DFT results

1. amorphous In-Zn oxide (In:Zn = 2:1), In atom (bonded to 5 O; to 4 O without the defect; 2.71 Å from the defect) at interstitial H (charge -1; as a hydroxyl; nearest metals In at 2.4 Å, In at 2.5 Å, Zn at 2.6 Å, In at 2.7 Å and In at 2.8 Å): LAK on r2SCAN geometries (remark: such values missed their lab check, which had only other elements; a learned potential made the glass; it may ionize in a larger cell; metals trap two of the electrons, and in HSE06 such forms are almost never as stable as charge +1; includes a lasting rearrangement of the glass) ¹¹⁵In quadrupole coupling C_Q (eQV_zz/h) 194 MHz
2. In-Zn-O in the amorphous phase (In:Zn at. ratio 5:1), In atom (bonded to 5 O; to 4 O without the defect; 2.67 Å from the defect) at interstitial H (charge -1; as a hydroxyl; nearest metals Zn at 2.5 Å, In at 2.6 Å, In at 2.6 Å, In at 2.7 Å and In at 3.1 Å): HSE06 on r2SCAN geometries (remark: such values missed their lab check, which had only other elements; a learned potential made the glass; it may ionize in a larger cell; metals trap two of the electrons, and in HSE06 such forms are almost never as stable as charge +1; includes a lasting rearrangement of the glass) ¹¹⁵In quadrupole coupling C_Q (eQV_zz/h) -200 MHz
3. In-Ga-O in the amorphous phase (In:Ga at. ratio 2:1), In atom (bonded to 5 O at 2.07 to 2.19 Å), quenched sample no. 6, free of defects: HSE06 on r2SCAN geometries (remark: such values missed their lab check, which had only other elements; a learned potential made the glass) ¹¹⁵In quadrupole coupling C_Q (eQV_zz/h) -213 MHz
4. amorphous InGaZnO_x (In/Ga/Zn molar ratio 4/1/1), In atom (bonded to 5 O at 2.06 to 2.52 Å), quenched sample no. 6, free of defects: HSE06 on r2SCAN geometries (remark: such values missed their lab check, which had only other elements; a learned potential made the glass) ¹¹⁵In quadrupole coupling C_Q (eQV_zz/h) -214 MHz
5. In-Zn-O in the amorphous phase (In:Zn at. ratio 1:1), In atom (bonded to 5 O at 2.10 to 2.27 Å), quenched sample no. 7, free of defects: HSE06 on r2SCAN geometries (remark: such values missed their lab check, which had only other elements; a learned potential made the glass) ¹¹⁵In quadrupole coupling C_Q (eQV_zz/h) -211 MHz
6. amorphous In-Ga oxide (In:Ga = 3:1), In atom (bonded to 6 O at 2.07 to 2.53 Å), defect-free, quenched sample 6: HSE06 on r2SCAN geometries (remark: such values missed their lab check, which had only other elements; a learned potential made the glass; the sign means little, as η is near 1) ¹¹⁵In quadrupole coupling C_Q (eQV_zz/h) -183 MHz
7. amorphous InGaZnO_x (In/Ga/Zn molar ratio 3/2/1), In atom (with a share of the trapped electrons; neighbours O at 2.15, 2.21, 2.28 and 2.58 Å; nearest metal In at 2.79 Å; 4.69 Å from the defect) at interstitial H (charge -1; as a hydroxyl; nearest metals Ga at 2.4 Å, In at 2.8 Å, In at 3.0 Å, In at 3.2 Å and Ga at 3.2 Å): HSE06 on r2SCAN geometries (remark: such values missed their lab check, which had only other elements; a learned potential made the glass; it may ionize in a larger cell; metals trap two of the electrons, and in HSE06 such forms are almost never as stable as charge +1; includes a lasting rearrangement of the glass) ¹¹⁵In quadrupole coupling C_Q (eQV_zz/h) -194 MHz, EFG asymmetry parameter η 0.74
8. amorphous In-Ga-Zn oxide (In:Ga:Zn = 3:1:1), In atom (bonded to 4 O; to 5 O without the defect; 2.50 Å from the defect) at an O vacancy (charge +2; the missing O was bonded to 4 In; nearest metals In at 2.2 Å, In at 2.5 Å, In at 2.6 Å, In at 2.7 Å and In at 3.1 Å): LAK on r2SCAN geometries (remark: such values missed their lab check, which had only other elements; a learned potential made the glass) ¹¹⁵In quadrupole coupling C_Q (eQV_zz/h) 306 MHz
9. amorphous In-Ga-Zn oxide (In:Ga:Zn = 2:1:2), In atom (with a share of the trapped electrons; neighbours O at 2.10, 2.14, 2.15 and 2.24 Å; nearest metal Zn at 2.85 Å; 4.5 Å from the defect) at interstitial H (charge -1; as a hydroxyl; nearest metals In at 2.6 Å, Zn at 2.6 Å, Zn at 2.6 Å, In at 2.7 Å and In at 2.8 Å): r2SCAN (remark: such values missed their lab check, which had only other elements; a learned potential made the glass; it may ionize in a larger cell; metals trap two of the electrons, and in HSE06 such forms are almost never as stable as charge +1) ¹¹⁵In quadrupole coupling C_Q (eQV_zz/h) 244 MHz, EFG asymmetry parameter η 0.62
10. amorphous InGaZnO4 of low density (4.75 g/cm³), In atom (bonded to 5 O; 3.20 Å from the defect) at an O vacancy (charge +2; the missing O was bonded to 2 In and 1 Ga; nearest metals Ga at 2.1 Å, In at 2.3 Å, In at 3.2 Å, In at 3.2 Å and Zn at 4.0 Å): HSE06 on r2SCAN geometries (remark: such values missed their lab check, which had only other elements; a learned potential made the glass; includes a lasting rearrangement of the glass) ¹¹⁵In quadrupole coupling C_Q (eQV_zz/h) -270 MHz
11. amorphous InGaZnO_x (In/Ga/Zn molar ratio 10/1/1), In atom (bonded to 5 O; 3.48 Å from the defect) at an O vacancy holding one H (charge -1; as H on metal; the missing O was bonded to 3 In and 1 Zn; nearest metals In at 2.1 Å, In at 2.1 Å, Zn at 2.2 Å, In at 2.6 Å and Zn at 3.7 Å): HSE06 on r2SCAN geometries (remark: such values missed their lab check, which had only other elements; a learned potential made the glass; it may ionize in a larger cell; metals trap two of the electrons, and in HSE06 such forms are almost never as stable as charge +1) ¹¹⁵In quadrupole coupling C_Q (eQV_zz/h) -176 MHz